Computed values

Crystal; Space group; Theory; Remark; Result
R-3m RbLuSe2(0001) on I-42d CuInSe2(101); -; r2SCAN+rVV10; -; "interfacial work of separation 0.376 J m⁻²; shortest distance across the interface 3.35 angstrom; interface dipole (ID) -3.61 eV"
P63/mmc indium monoselenide (0001) covered by I-42m Ag2BaGeS4(100); -; r2SCAN+rVV10; -; "interfacial work of separation 0.231 J m⁻²; shortest distance across the interface 3.37 angstrom; interface dipole (ID) 0.118 eV"
Fm-3m strontium fluoride (110) covered by Fm-3m sodium chloride (100); -; r2SCAN+rVV10; -; "interfacial work of separation 0.626 J m⁻²; shortest distance across the interface 2.38 angstrom; interface dipole (ID) 1.62 eV"
β-AlGaO3/β-Al0.25Ga1.75O3 on β-AlGaO3(−201); -; a dielectric-dependent hybrid + SOC; this method failed a lab check: barrier for holes; valence band offset of the first layer with respect to the second layer -0.201 eV
P42/mnm molybdenum dioxide (100) contact to Fm-3m lead sulfide (111); -; r2SCAN+rVV10 with HSE06 band edges; this method failed a lab check: a barrier's change between two metals on one substrate; E_F − E_v at the interface -0.198 eV
2D heterostructure boron nitride/ZrSSe; -; r2SCAN+rVV10 with HSE06 band edges; this method failed a lab check: barrier for holes; valence band offset of the bottom layer with respect to the top layer 0.371 eV
Fm-3m SrS(100) on I-42d ZnSnSb2(110); -; r2SCAN+rVV10 with HSE06 band edges; -; "valence band offset of the film with respect to the substrate -2.02 eV; conduction band offset of the film with respect to the substrate 1.04 eV"
P41212 tellurium dioxide (100) covered by Pm-3n Nb3Au(100); -; r2SCAN+rVV10; this method failed a lab check: work of separation; interfacial work of separation 4.12 J m⁻²
chromium(110)/B-type pentoxide-type tantalum pentoxide (111) interface; -; r2SCAN+rVV10 with HSE06 band edges; -; E_c − E_F at the interface 0.733 eV
film of Sr3Ru on a-ZrO2; -; r2SCAN; a learned potential made the glass; Φ_m,vac (separated metal slab) 2.61 eV
ZrS2 on Mo0.25W0.75S2; -; r2SCAN+rVV10 with HSE06 band edges; -; conduction band offset of the top layer with respect to the bottom layer -1.06 eV
film of Fm-3m rubidium bromide (100) on Pnma molybdenum trioxide (100); -; r2SCAN+rVV10 with HSE06 band edges; -; "valence band offset of the film with respect to the substrate 2.61 eV; conduction band offset of the film with respect to the substrate 4.76 eV"
Ag2GaAlTe4; I-4; r2SCAN; -; "shear elastic modulus 18 GPa; Young's modulus of elasticity 47 GPa"
antimony(0001)/Ta-terminated ε-Fe2N-type ditantalum nitride (10−11) interface; -; r2SCAN+rVV10; -; "interfacial work of separation 2.93 J m⁻²; metal–substrate work of adhesion W_a (not exceeding 2σ_metal) 0.601 J m⁻²; contact angle (CA) 0 deg; interfacial spacing d 1.01 angstrom"
monolayer PtSe2 on 1T-TaSe2; -; r2SCAN+rVV10; -; "energy per unit area to separate the interface into unrelaxed slabs 0.279 J m⁻²; height of the monolayer above the substrate surface 3.35 angstrom; contact work function 4.85 eV"
Im-3m Li(110) on P63mc MoN(10-11), fit 3; -; r2SCAN+rVV10; -; "interfacial work of separation 2.37 J m⁻²; shortest distance across the interface 1.97 angstrom; work function difference (film minus the substrate) -0.591 eV"
Pnma Pt3Ge2(001) contact to P63/mmc SrCuAs(0001); -; r2SCAN+rVV10 with HSE06 band edges; this method failed a lab check: a barrier's change between two metals on one substrate; "E_c − E_F at the interface 0.737 eV; E_F − E_v at the interface -0.213 eV"
P-3m1 Ag2BaS2(0001) on R-3m KDyS2(10-11), fit 3; -; r2SCAN+rVV10 with HSE06 band edges; 4f levels left out; "valence band offset of the film with respect to the substrate 1.16 eV; conduction band offset of the film with respect to the substrate -0.0121 eV"
Fm-3m Ag(110) on R3c BaB2O4(11-20); -; r2SCAN+rVV10 with HSE06 band edges; this method failed a lab check: a barrier's change between two metals on one substrate; "E_c − E_F at the interface 2.72 eV; E_F − E_v at the interface 4.01 eV"
Pbam lead zirconate (001) covered by Im-3m chromium(100); -; r2SCAN+rVV10; -; "shortest distance across the interface 1.97 angstrom; interface dipole (ID) 1.64 eV"
Fm-3m rhodium(110) contact to Pna21 beryllium silicon nitride (010); -; r2SCAN+rVV10 with HSE06 band edges; this method failed a lab check: a barrier's change between two metals on one substrate; "E_c − E_F at the interface 3.88 eV; E_F − E_v at the interface 2.62 eV"
film of R3m molybdenum disulfide (0001) on Pnma molybdenum trioxide (100); -; r2SCAN+rVV10 with HSE06 band edges; -; "valence band offset of the film with respect to the substrate 2.86 eV; conduction band offset of the film with respect to the substrate 1.07 eV"
Pnma dicalcium silicide (011) covered by F-43m ScNiBi(110); -; r2SCAN+rVV10; -; "interfacial work of separation 1.34 J m⁻²; shortest distance across the interface 2.46 angstrom; interface dipole (ID) 1.63 eV"
film of Pm-3m cesium chloride (110) on F-43m gallium arsenide (110); -; r2SCAN+rVV10 with HSE06 band edges; -; "valence band offset of the film with respect to the substrate -1.63 eV; conduction band offset of the film with respect to the substrate 3.65 eV"